DFT results

LDA run on BN (P-6m2, no. 187), neutral N-site vacancy (V_N) (site 2 of 2), 36-site supercell finished: total spin moment m_s of the cell = 0.906 μB, maximum spin magnetic moment on a single atom = 0.103 μB
HSE06 run on ordered AlP0.5As0.5 (P3m1, no. 156), neutral H in an interstitial position (H_i), 48-site supercell (remark: doubtful) finished: total spin moment m_s of the cell = 0.500 μB, maximum spin magnetic moment on a single atom = 0.021 μB
PBE+D3 run on La2Si3O9 (P63/m, no. 176), Ga-on-Si substitution (Ga_Si), 1/6 substitution (remark: doubtful: the moment doesn't fit the electron count, so bands are partly filled on this k-mesh) finished: total spin moment m_s of the cell = 0.574 μB, maximum spin magnetic moment on a single atom = 0.109 μB
PBE+D3(BJ) run on GeC3O8 (C2, no. 5), N-on-O substitution (N_O) (site 4 of 4), 6.25% N doping finished: total spin moment m_s of the cell = 1 μB, maximum spin magnetic moment on a single atom = 0.859 μB